DFT results

| Crystal | Symmetry | Case | Functional | Remark | Result |
|---|---|---|---|---|---|
| intermetallic Pd3In | No. 221 | +1.5% biaxial (111) strain at constant perpendicular cell length | r2SCAN meta-GGA | - | mean density of states in a window of roughly ±0.2 eV centred on EF 0.752 states/eV per atom; average band velocity magnitude at EF 3.743 10⁵ m/s; strain energy 7.732 meV per atom; mean in-plane stress σ∥ (positive = tensile) 4.938 GPa |
| intermetallic Rh2PdZn3 | No. 123 | +1% biaxial (100) strain at constant perpendicular cell length | DFT (PBEsol) | - | mean density of states in a window of roughly ±0.2 eV centred on EF 0.431 states/eV per atom; strain energy 3.279 meV per atom; mean in-plane stress σ∥ (positive = tensile) 3.834 GPa |
| MoP2 | C2/m | -3% biaxial strain in the (001) plane | r2SCAN meta-GGA | doubtful: the average over energy may be far from the value at the Fermi level itself, and can even change the other way | mean density of states in a window of roughly ±0.2 eV centred on EF 0.182 states/eV per atom |
| indium gold antimonide InAuSb2 | No. 25 | - | DFT (PBEsol) | doubtful: the cells may differ in a second way, such as a distortion that only some of them made, so their differences needn't come from the stated change | mean density of states in a window of roughly ±0.2 eV centred on EF 0.434 states/eV per atom; average band velocity magnitude at EF 9.271 10⁵ m/s |
| calcium manganese oxide Ca2MnO3 | No. 71 | - | r²SCAN+rVV10 | - | mean density of states in a window of roughly ±0.2 eV centred on EF 0.121 states/eV per atom; degree of spin polarisation around EF 4.65 %; largest local spin magnetic moment μ_spin 3.061 μB |
| rutile-type ruthenium dioxide | - | strained +2.25% in shear between [100] and [001] | rMS-RPBEl | - | mean density of states in a window of roughly ±0.2 eV centred on EF 0.505 states/eV per atom; strain energy 2.001 meV per atom; τ 2.667 GPa |
| barium silver arsenide BaAg4As2 | No. 166 | - | DFT-LDA | - | mean density of states in a window of roughly ±0.2 eV centred on EF 0.142 states/eV per atom |
| intermetallic La2Zn3Al | No. 8 | - | r²SCAN+SOC | - | mean density of states in a window of roughly ±0.2 eV centred on EF 0.630 states/eV per atom |
| intermetallic SrAg2GaIn | No. 44 | - | HSE06 hybrid DFT | - | mean density of states in a window of roughly ±0.2 eV centred on EF 0.333 states/eV per atom |
| intermetallic Pt2RhAl | No. 123 | - | r²SCAN+SOC | - | mean density of states in a window of roughly ±0.2 eV centred on EF 0.653 states/eV per atom |
| AgCoZnGa | F-43m | on the lattice of IrCoZnGa | HSE03 | - | mean density of states in a window of roughly ±0.2 eV centred on EF 0.186 states/eV per atom; degree of spin polarisation around EF -5.79 %; largest local spin magnetic moment μ_spin 1.743 μB |
| intermetallic Hf3WAl2 | No. 164 | - | DFT (PBEsol) | - | mean density of states in a window of roughly ±0.2 eV centred on EF 0.274 states/eV per atom; GH 66.75 GPa; VRH-averaged elastic modulus E 173.9 GPa; C11 264.5 GPa; C12 109.4 GPa; C13 73.57 GPa |
| Si7C | No. 38 | biaxially strained by -3% in the (010) plane | HSE06 hybrid DFT | - | mean density of states in a window of roughly ±0.2 eV centred on EF 0.072 states/eV per atom |
| barium iridium rhodium oxide BaIrRhO6 | No. 149 | ε_[0001] = -0.5%, uniaxial | DFT-LDA | - | mean density of states in a window of roughly ±0.2 eV centred on EF 0.662 states/eV per atom; strain energy 0.068 meV per atom; longitudinal stress in uniaxial tension (+) or compression (−) -0.365 GPa |
| Ga4AlN2As3 | No. 160 | - | SCAN+rVV10 | - | mean density of states in a window of roughly ±0.2 eV centred on EF 0.057 states/eV per atom |
| Ti4AuC2S | No. 187 | lattice parameters set to V4AuC2S values | BLYP | - | mean density of states in a window of roughly ±0.2 eV centred on EF 0.633 states/eV per atom |